LDA run on MgMnIn₄Se₈ (space group #160) (remark: not the ground state) finished: DOS within ~0.4 eV of EF = 0.141 states/eV per atom, electron spin polarization in an energy window around EF = 70.80 %, largest local magnetic moment (spin contribution) = 4.585 μB